[r2SCAN+rVV10] vacuum-separated HfO2 (110) slab containing 6 cation planes and constructed from the tetragonal structure (space group P42/nmc), each surface loses 1 O per 26 Å² cell and gains 2 Cl per O lost, hkl referred to a 3.6 × 3.6 × 5.2 Å cell (remark: not checked against measurements): parent bulk phase energy with the monoclinic (P21/c) bulk set to zero = 127.8 meV per cation
[r2SCAN+rVV10] a free-standing (110) film of 6 cation layers cut from tetragonal (P42/nmc) ZrO2, indexed on a 3.6 × 3.6 × 5.2 Å cell, bare (remark: not checked against measurements): parent bulk phase energy with the monoclinic (P21/c) bulk set to zero = 60.9 meV per cation
[one-shot HSE06 on r2SCAN+rVV10 orbitals and geometries] vacuum-separated Hf0.5Zr0.5O2 (100) slab containing 6 cation planes and constructed from the tetragonal structure (space group P42/nmc), 3.6 x 3.6 x 5.2 Å reference cell for hkl, interleaved Hf and Zr planes, uncovered surfaces (remark: not checked against measurements): parent bulk phase energy with the monoclinic (P21/c) bulk set to zero = 125.5 meV per cation